First-principles data

| Crystal | Space group | Theory | Result |
|---|---|---|---|
| Ca4Ti3O10 | No. 139 | r2SCAN meta-GGA | Ti–O nearest-neighbor distance 1.92 Å; Ca–O nearest-neighbor distance 2.25 Å |
| TlYS2 | No. 166 | r2SCAN+rVV10 | Y–S nearest-neighbor distance 2.75 Å; Tl–S nearest-neighbor distance 3.21 Å |
| TbS | No. 225 | r2SCAN meta-GGA | Tb–S nearest-neighbor distance 2.77 Å |
| ZnO | No. 160 | r2SCAN meta-GGA | Zn–O nearest-neighbor distance 1.97 Å |
| Ce3(BO3)2Cl3 | P63/m | r2SCAN+U | B–O nearest-neighbor distance 1.37 Å; Ce–O nearest-neighbor distance 2.43 Å; Ce–Cl nearest-neighbor distance 2.90 Å |
| InSiTe | R-3m | r2SCAN+rVV10 | shortest Si–Si distance 2.47 Å; In–Si nearest-neighbor distance 2.58 Å; In–Te nearest-neighbor distance 2.80 Å |
| CaCoN3 | No. 12 | r2SCAN meta-GGA | shortest N–N distance 1.16 Å; Co–N nearest-neighbor distance 1.70 Å; Ca–N nearest-neighbor distance 2.39 Å |
| MoO2-type TcO2 | - | r2SCAN meta-GGA | Tc–O nearest-neighbor distance 1.96 Å |